We ran DFT-HSE06 on an Al atom (bonded to 4 O at 1.75 to 1.85 Å; 2.8 Å from the defect's centre; 5.7 Å into the amorphous Al2O3 from the interface) at an O vacancy (charge +2; 3.8 Å into the amorphous Al2O3 from the interface) in a stack of Al₂O₃-covered Si(001) (remark: one small model of the interface; includes a wider rearrangement of the stack; an unsure alignment) and found that its intrinsic-atomic-orbital (IAO) charge of Al (ground state) is 1.38 e.

When an Al atom (bonded to 3 N at 1.87 to 1.91 Å; 1.9 Å from the defect's centre; 1.0 Å into the Al0.25Ga0.75N from the interface at the N face (000-1) of GaN) at an N vacancy (charge 0; spin moment 1 μB; 1.6 Å into the Al0.25Ga0.75N from the interface at the N face (000-1) of GaN) in a stack of Al₀.₂₅Ga₀.₇₅N/GaN(0001) with the Al₀.₂₅Ga₀.₇₅N coherently strained to the substrate is calculated with DFT-HSE06 (remark: one small model of the interface; the alloy is an ordered stand-in), the intrinsic-atomic-orbital (IAO) charge of Al (ground state) is 0.93 e.

When an Al atom (bonded to 3 O at 1.82 to 1.90 Å and 2 Al at 2.66 to 2.83 Å; 1.2 Å from the defect's centre; 3.7 Å into the amorphous Al2O3 from the interface) at an O vacancy (charge 0; 2.8 Å into the amorphous Al2O3 from the interface) in a stack of Al₂O₃ on the As-terminated In₀.₅Ga₀.₅As(001) surface is calculated with DFT-HSE06 (remark: one small model of the interface; the alloy is an ordered stand-in), the intrinsic-atomic-orbital (IAO) charge of Al (ground state) is 0.86 e.